Within DFT (LDA), a sheet of Hf4ZrSe10 in C2/m (1 layer) is found to have an E$_{vac}$ − E$_{CBM}$ of 5.3 eV.

Within optB88-vdW, Sn$_{3}$ZnAg$_{4}$Sr$_{2}$ in P$\bar{4}$m2 is found to have a density of electronic states g(E) within roughly 0.4 eV on either side of the Fermi level of 0.451 states/eV per atom.

Within DFT (LDA), a neutral arsenic self-interstitial (As$_\text{i}$) in In$_{3}$PAs$_{2}$ in P$\bar{3}$m1 (pure-element reservoirs, 24-atom supercell) (remark: doubtful: it includes the strain energy of another functional's geometry) is found to have a formation enthalpy of 1.1 eV.

Within r2SCAN+SOC, silver at the iridium position (Ag$_\text{Ir}$) (site 2 of 3) in PtIr$_{5}$W$_{2}$ in Amm2 (substitution level 1/20) (remark: doubtful: it includes the strain energy of another functional's geometry) is found to have a substitution energy E$_{sub}$ of 1.9 eV.

Within DFT (LDA), Al$_{2}$Ta$_{3}$C in P4$_{1}$32 (remark: doubtful: it includes the strain energy of another functional's geometry) is found to have a formation energy of -0.5 eV/atom.

Zr3RuLiZn in I4/mmm was studied in DFT-PBEsol, where its bulk modulus B equals 115 GPa.

The (100) surface of LaZn2GaGe in Imm2 (8.5 Å film) was studied in BLYP (remark: doubtful), where its density of electronic states g(E) within roughly 0.2 eV on either side of the Fermi level equals 0.473 states/eV per atom.

InZn$_{2}$Rh$_{4}$Mg in P4/mmm was studied in optB88-vdW, where its density of electronic states g(E) within roughly 0.4 eV on either side of the Fermi level equals 0.548 states/eV per atom.

the CsO$_{3}$Br (11$\bar{2}$0) surface in R3m (6.4 Å thick) was studied in DFT-r2SCAN, where its E$_{surf}$ equals 0.2 J/m².

Al$_{5}$Cu$_{2}$NiCoRu in Amm2 was studied in DFT-r2SCAN, where its formation energy equals -0.5 eV/atom.

Within MACE-MPA-0 (machine-learned potential), PtRuBaO$_{6}$ in P312 is found to have a lowest zone-centre optic mode frequency (negative when imaginary) of 72.58 cm⁻¹.

Within DFT-HSE06, vanadium at the chromium position in C15 Cr$_{2}$Ti (substitution level 1/16) is found to have a density of electronic states g(E) within roughly 0.4 eV on either side of the Fermi level of 0.409 states/eV per atom.

P substituting for As in a sheet of InAsS3 (1 in 4) was studied in DFT (LDA), where its E$_{vac}$ − E$_{CBM}$ equals 5.2 eV.

Within mTASK, a neutral selenium self-interstitial (Se$_\text{i}$) in Y$_{3}$MgBa$_{3}$Se$_{8}$ in R$\bar{3}$m (supercell of 30 atoms) is found to have a density of electronic states g(E) within roughly 0.4 eV on either side of the Fermi level of 0.235 states/eV per atom.

Within DFT-PBEsol, the (0001) surface of Ba2Ca7 in P-31m (9.7 Å film) is found to have a density of electronic states g(E) within roughly 0.2 eV on either side of the Fermi level of 1.770 states/eV per atom.

Within DFT-r2SCAN, a neutral silicon vacancy defect (Vac$_\text{Si}$) in ordered Ge$_{0.5}$Si$_{0.5}$O$_{2}$ in P$\bar{4}$2$_{1}$m (supercell of 24 atoms) is found to have a calculated largest energy gap near the Fermi level of 3.582 eV and a calculated electronic gap between occupied and empty levels of 0.000 eV.